| Crystal | Space group | Method | Bulk modulus [GPa] |
|---|---|---|---|
| tetragonal ordered Cs0.25K0.25Rb0.5MgAs | I4mm | DFT (PBEsol) | 24 |
| TaVPd10 | C2/m | PET-OMat-S (machine-learned potential) | 170 |
| hexagonal CsCdSb | P63/mmc | PET-OMAD-S+D3(BJ) (machine-learned potential) | 26 |
| tetragonal BaInAl | I4/mmm | DFT (PBEsol) | 29 |
| trigonal CsSrTlI6 | P312 | DFT (PBEsol) | 7 |
| tetragonal Hf2NbBi | P4/mmm | HSE06 hybrid DFT | 126 |
| orthorhombic ordered In0.2Ga0.6Al0.2As | Imm2 | PET-OMat-S (machine-learned potential) | 58 |
| orthorhombic As2S5 (arsenic pentasulfide) | Fdd2 | r2SCAN meta-GGA | 7 |